Simulation summary

## gaseous Si(tBu)F3, name: (tert-butyl)trifluorosilane
binary-encounter-Bethe (BEB) theory on Hartree-Fock orbitals with an ωB97M-V threshold results
remark: not checked against measurements
total ionization cross section at an incident electron energy of 12 eV: 0.110 Å²
total ionization cross section at an incident electron energy of 15 eV: 0.672 Å²
total ionization cross section at an incident electron energy of 20 eV: 3.01 Å²
total ionization cross section at an incident electron energy of 30 eV: 7.91 Å²
total ionization cross section at an incident electron energy of 50 eV: 12.7 Å²
total ionization cross section at an incident electron energy of 70 eV: 14.3 Å²

## Cl at the Σ9 (221)[1-10] symmetric tilt boundary in face-centred cubic Ir, substitutional at Ir site, 1.13 solute atoms/nm²
PBEsol with spin–orbit coupling + Landauer transport results
remark: the same calculation in r2SCAN missed its lab check on pure metals' clean boundaries; may not be converged
segregation-induced change in GB specific resistance: 0.032 fΩ m²
AR: 0.704 fΩ m²
mean electron reflection probability: 56.9 %
Landauer conductance divided by cross-sectional area: 0.8076 ×10¹⁵ S/m²

## Si0.5Ge0.5(100)-2×1 with one H saturating the dangling bond of each dimer atom, etch step (*Ge)2(*GeH)Si(OH) + H2O(g) + H2O(g) → (*Ge)(*GeH)Si(OH)2 + *GeH + H2O(g) (H2O breaking the Si-Ge back bond, with a second H2O as the proton's relay), fourfold-coordinated Si, initially 1.66 Å from O and 2.39/2.39/2.46 Å from its Ge neighbors, 2.39 Å bond dissociates, 1.22 nm² simulation cell
transition-state theory on rev-vdW-DF2//r2SCAN+rVV10 results
remark: r2SCAN+rVV10 missed its lab check on barriers; one random arrangement of the alloy
decadic logarithm of the barrier-crossing rate constant in s⁻¹ from the adsorbed state at 25 °C: -9.0
decadic logarithm of the barrier-crossing rate constant in s⁻¹ from the adsorbed state at 250 °C: -0.5
decadic logarithm of the barrier-crossing rate constant in s⁻¹ from the adsorbed state at 600 °C: 4.1

## amorphous multicomponent oxide with In, Ga and Zn cations in a mole ratio of 1:4:1, In atom (bonded to 5 O at 2.04 to 2.22 Å), undefected host, quenched structure no. 2
r²SCAN results
remark: such values missed their lab check, which had only other elements; a learned potential made the glass
¹¹⁵In C_Q: -259 MHz
η (EFG): 0.75

## amorphous multicomponent oxide with In, Ga and Zn cations in a mole ratio of 5:1:3, O atom (bonded to 3 In; 3.06 Å from the defect) at interstitial H (charge +1; as a hydroxyl; nearest metals In at 2.5 Å, In at 2.7 Å, Zn at 2.8 Å, In at 2.9 Å and In at 3.0 Å)
LAK on r2SCAN geometries results
remark: such values missed their lab check; a learned potential made the glass
NQCC C_Q for ¹⁷O: 4.46 MHz

## polar orthorhombic (Pca21) HfO2 with Sc on 6.25% of the cation sites and Ta on 6.25% of the cation sites, stress-free, one quasi-random Hf28Sc2Ta2O64 cell, uniform polarization reversal with the polar and spacer layers swapping roles
LDA results
remark: the same calculation in r2SCAN+rVV10 missed its lab check; real films switch at far lower fields
forward-switching intrinsic E_c, from the steepest gradient of the energy–polarization path: 21.0 MV/cm
intrinsic coercive field from max. dE/dP along the path, backward switching: 20.4 MV/cm

## PH on Ru(0001)
rev-vdW-DF2 results
remark: this method missed its lab check
formation energy relative to PH3(g) and H2(g): -2.28 eV

## substitutional Al on the Zr site in the TiN(001)/m-ZrO2(010)/TiN(001) MIM stack, O-rich by 5.5 per nm², in m-ZrO2, 8.4 Å from the outermost atomic plane of the electrode at interface 1, coordinated by 7 O, 9.2×10¹³ cm⁻²
LAK results
remark: one site in one model; not checked against measurements
defect formation energy, Fermi level at that of the electrode, fcc Al and hcp Zr references: 2.70 eV

## the aqueous oxidation of the Ge-H bond of GeF3-H by HO2⁻, 3 further explicit waters, etchant at 1 mol/L, multistep oxidation
ωB97M-V/SMD//B3LYP-D4 results
remark: this method missed its lab check; probably too high, as this functional overestimates saddles with a long O-O bond; ωB97M-V's barriers for Ge and SiGe are far above those from measured etch rates
gas-phase electronic component of the free-energy barrier at 25 °C: 157.4 kJ/mol
continuum solvation contribution to ΔG‡ at 25 °C: -46.0 kJ/mol
ΔZPE term of the free-energy barrier ΔG‡ at 25 °C: -5.2 kJ/mol
thermal correction to ΔH‡ at 25 °C (ZPE not included): -4.0 kJ/mol
-TΔS term in the Gibbs free energy barrier at 25 °C: 10.6 kJ/mol

## gas-phase reaction SnEt → Sn + Et
a collision-limit estimate on r2SCAN-D4//PBE0-D3(BJ) results
remark: not checked against measurements; spin-orbit coupling is treated only roughly
log10(k∞,max/s⁻¹) at 200 °C: -1.6
log10(k∞,max/s⁻¹) at 300 °C: 1.4
log10(k∞,max/s⁻¹) at 400 °C: 3.5

## TiO2 (anatase, 16 f.u.) with O partially replaced by 1 N and 1 F, lowest arrangement found, stress-free, space group Pmm2, the ideal anatase cell's axes a ≤ b, single domain at 0 K and fixed strain
LDA results
remark: the same calculation in r2SCAN+rVV10 missed its lab check
average static permittivity ⟨ε_s⟩: 43.0
ε_a(0): 49.9
b-axis static dielectric constant: 52.4
static permittivity parallel to the c axis: 26.7

## alpha-quartz SiO2 (space group P3221), interstitial Na, net spin 0 μB at charge +1 and 1 μB at charge 0
r²SCAN results
remark: one charge is never the lowest (negative U); such energies were too low in their lab check
vertical electron photoionization energy of the defect in charge state 0: 3.48 eV
vertical luminescence energy for valence-band hole capture, initial defect charge 0: 3.13 eV

## the aqueous cleavage of the B-O bond of B(OH)2-OSi(OH)3 (a cluster model of borosilicate glass) by NH2OH (by its O), 3 further explicit waters, etchant at 1 mol/L, associative path
ωB97M-V/SMD//B3LYP-D4 results
remark: this method missed its lab check
relative Gibbs energy of the post-reaction complex (25 °C, separated reactants as zero): 10.0 kJ/mol

## As2Se3 (space group C2/m), Y on As's site, on the 4i site with 6 Se neighbours at a mean 2.68 Å
r2SCAN+rVV10 results
Bader charge of the Y atom in charge state 0: 1.91 e

## the gas-phase reaction Al(OiPr)3 + H2O → Al(OH)(OiPr)2 + iPrOH
PBE0-D3(BJ) results
magnitude of the imaginary frequency at the transition state: 1042 cm-1
breaking O-H bond length in the transition state: 1.209 Å
breaking Al-O bond length in the transition state: 1.834 Å
internuclear distance of the partially formed O-H bond in the activated complex: 1.237 Å
internuclear distance of the partially formed Al-O bond in the activated complex: 1.867 Å

## H-transfer step from adsorbed CH3CH2NHCH3 to the Ni(111) surface, CH3CH2NHCH3* → CH3NHCH2CH2* + H*
rev-vdW-DF2 results
remark: not checked against measurements
reaction energy with each species adsorbed separately: 0.06 eV

## gas-phase dissociation SnEtCl2⁻ → SnEtCl + Cl⁻
ωB97M-V//ωB97X-D3(BJ) results
remark: not checked against measurements
dissociation energy at 0 K: 2.11 eV

## the gas-phase reaction Si(OCH3)3(CH2CH2CH3) + Si(OH)3(Si(OH)3) → Si(OCH3)2(Si(OH)3)(CH2CH2CH3) + Si(OH)3(OCH3), second reactant: a molecular model of an oxygen vacancy, which is an Si-Si bond; surface modeled: silica
ωB97M-V//ωB97X-D3(BJ) results
remark: not checked against measurements
ΔH‡(298 K) relative to separated reactants on the singlet surface: 112.4 kJ/mol

## amorphous multicomponent oxide with In, Ga and Zn cations in a mole ratio of 3:2:1, In atom (bonded to 5 O; 3.16 Å from the defect) at interstitial H (charge -1; as a hydroxyl; nearest metals Ga at 2.3 Å, Zn at 2.5 Å, Ga at 2.6 Å, In at 2.8 Å and In at 2.8 Å)
LAK on r2SCAN geometries results
remark: such values missed their lab check, which had only other elements; a learned potential made the glass; metals trap two of the electrons, and in HSE06 such forms are almost never as stable as charge +1; includes a lasting rearrangement of the glass
¹¹⁵In C_Q: -102 MHz

## β-Si3N4(0001) with 6.0 NH2 and 6.0 NH per nm², Hf atom (in C13H17HfO; bonded to O and 10 C, and to N of the surface) of the adsorbed product of the step N-H* + Hf(MeCp)2Me(OMe) → N-Hf(MeCp)2(OMe)* + CH4, coverage 0.67 per nm²
r2SCAN ΔSCF on r2SCAN+rVV10 geometries results
remark: not checked against measurements; the product may have lower forms; less sure for a transition metal in a compound
core-level Hf 4f7/2 binding-energy shift (relative to Hf bonded to O and 11 C in gaseous Hf(MeCp)2Me(OMe)): -0.57 eV
initial-state part of the Hf 4f7/2 shift (relative to Hf bonded to O and 11 C in gaseous Hf(MeCp)2Me(OMe)): 0.29 eV
final-state (screening) part of the Hf 4f7/2 shift (relative to Hf bonded to O and 11 C in gaseous Hf(MeCp)2Me(OMe)): -0.86 eV

## wurtzite Al0.67Sc0.33N with La on 16.7% of the cation sites, (0001) film at +1% biaxial strain, one quasi-random Al24Sc16La8N48 cell, single domain
r2SCAN+rVV10 results
remark: this method missed its lab check
clamped-film piezoelectric coefficient d33,f along the film normal: 12.12 pm/V

## aqueous-phase hydrolytic cleavage of the Si–Cl bond of SiCl(OH)2-Cl with H3O⁺ as the acid, microsolvated by 3 extra waters, 1 mol/L etchant, associative route
PBE0-D3(BJ)/SMD//B3LYP-D4 results
remark: this method missed its lab check; probably too high, as the hydronium must stay beside the bond
ΔG_RC relative to isolated reactants (T = 25 °C): 27.5 kJ/mol
Gibbs energy of activation Δ‡G for TS1 measured from the isolated reactants (formation of the Si-O bond, 25 °C): 69.8 kJ/mol
free energy of the adduct intermediate relative to the isolated reactants at 25 °C: 57.5 kJ/mol
relative Gibbs energy of TS2 (Si-Cl cleavage and H transfer, 25 °C, separated reactants = 0): 57.9 kJ/mol
relative Gibbs energy of the post-reaction complex (25 °C, separated reactants as zero): 22.2 kJ/mol

## Ga-substituted wurtzite Al0.67Sc0.33N (16.7% cation-site substitution), (0001) film, biaxial strain ε = -3%, one quasi-random cation arrangement in an Al24Sc16Ga8N48 cell
r2SCAN+rVV10 results
effective coordination number of N: 3.8
mean bond distance of N to its bonded neighbours: 1.933 Å

## amorphous InGaZnO4, O atom (bonded to 3 In; 3.03 Å from the defect) at interstitial H (charge +1; as a hydroxyl; nearest metals In at 2.5 Å, Ga at 2.5 Å, Zn at 2.5 Å, In at 2.5 Å and In at 3.0 Å)
r²SCAN results
remark: not checked against measurements; a learned potential made the glass; without the cell's charged background, about 0.2 eV higher per unit of positive charge; with the core hole its sign may differ
O 1s binding energy shift without final-state effects, relative to the O average in the defect-free film: -0.53 eV
initial-state O 1s core-level binding energy shift relative to the same atom in the defect-free structure: 0.18 eV

## monolayer of NbOBr2 isostructural with NbOI2, at +4% strain along the metal-oxygen chain axis with the other axis held, relaxed from a polar start
PBEsol with spin-orbit coupling results
remark: not checked against measurements
valence band maximum relative to the vacuum above (at 0.17 of the way from X to S): -5.609 eV
Y-point conduction-band minimum (CBM) measured from the upper-surface vacuum level: -4.488 eV

## Hf0.5Zr0.5O2:(Gd,Nb) in the polar Pca2₁ phase, on 12.5% and 12.5% of cation sites respectively, fully relaxed (zero stress), one Hf12Zr12Gd4Nb4O64 SQS realization, single ferroelectric domain, Voigt axes 1 ∥ long lattice vector and 3 ∥ P counted from fluorite
r2SCAN+rVV10 results
remark: not checked against measurements; uncertain, as one strain is very soft
piezoelectric charge coefficient (d33): -3.6 pm/V
piezoelectric charge coefficient (d31): -5.2 pm/V
piezoelectric charge coefficient (d32): -2.7 pm/V
piezoelectric charge coefficient (d15): -4.0 pm/V
piezoelectric charge coefficient (d24): 9.8 pm/V

## Pt (space group Fm-3m), free-standing 2.94 nm thick (100) film, 15 atomic layers, 300 K, current along [011]
PBEsol + non-self-consistent spin-orbit coupling results
remark: not checked against measurements
ballistic-limit G/W (chemical potential shift Δμ = -0.2 eV): 55.4 G₀/nm
ballistic-limit G/W (chemical potential shift Δμ = -0.1 eV): 55.7 G₀/nm
ballistic-limit G/W (chemical potential shift Δμ = +0.1 eV): 46.4 G₀/nm
ballistic-limit G/W (chemical potential shift Δμ = +0.2 eV): 43.9 G₀/nm

## monoclinic ZrO2 (space group P21/c, #14), V_{Zr}, charge -3, spin 1/2, about C1 symmetry, nucleus: Zr with 7 O at 1.92 to 2.32 Å, 2.12 Å from the atom with the most spin
PBEsol on HSE06 geometries results
remark: this charge is never the stable one; the isotropic part lacks core polarization
Zr-91 spin-dipolar hyperfine constant A_dip (A∥ = A_iso + 2A_dip): -1.75 MHz

## BuOH adsorbed on bare Co(0001), coverage 1.19 per nm², intact
r2SCAN+rVV10 results
shortest O_ads–Co_surf bond distance: 2.12 Å
largest Δd(C-O) on adsorption: 0.021 Å

## Au (space group Fm-3m, #225), substrate-free layer, 3.06 nm thick, parallel to the (110) plane, 21-layer slab
PBEsol on rescaled r2SCAN geometries results
remark: not checked against measurements
excess energy with respect to bulk at 0 K: 0.086 eV per atom
excess energy normalized by the nominal surface area at 0 K: 1.23 J m-2

## layered hexagonal (held flat) Al0.75Sc0.25N with Y on 16.7% of the cation sites, stress-free, one quasi-random Al28Sc12Y8N48 cell
r2SCAN+rVV10 results
average QTAIM atomic charge of Al: 2.49 e
average QTAIM atomic charge of Y: 1.96 e
average QTAIM atomic charge of Sc: 1.89 e
average QTAIM atomic charge of N: -2.25 e

## bare TiN(100), C atom (bonded to H and 2 C, and to Ti of the surface) of intact adsorbed (benzene)(1,3-cyclohexadiene)ruthenium, coverage 0.86 per nm²
RPBE ΔSCF on r2SCAN+rVV10 geometries results
remark: its lab check passed, but had no case like this; partly dissociated, with a bond stretched by over 18%
C 1s binding energy (referenced to the Fermi level, calibrated to one measured line): 284.45 eV